First-principles data

cesium sodium rhodium chloride (CsNa2RhCl6) (space group R-3), at 2 GPa; r2SCAN meta-GGA; lattice constant a 6.466 Å; lattice constant c 22.77 Å; density 2.989 g/cm³; mean distance to the nearest neighbour 2.513 Å; shortest distance from Rh to its first shell of neighbours 2.352 Å; longest distance from Rh to its first shell of neighbours 2.352 Å
Al2PSb (space group Pmc21); HSE06 hybrid DFT; lattice constant a 4.099 Å; lattice constant b 7.109 Å; lattice constant c 6.740 Å; density 3.495 g/cm³; mean distance to the nearest neighbour 2.451 Å; mean distance from Al to its 4 nearest neighbours 2.522 Å